AcTh2PS4 [Pna21] was studied in r2SCAN+rVV10, where its weight loss as sulfur in the first decomposition step equals 1.9 %.
Within DFT-HSE06, BiSb [R3m] is found to have a theoretical energy gap of 0.05 eV.
orthorhombic BF4K was studied in DFT-r2SCAN, where its high-frequency dielectric constant ε∞ (r2SCAN) equals 1.82.
Within DFT-r2SCAN, HfSe3Tl2 [P2_1/m] is found to have a formation energy from the elements of -1.04 eV/atom.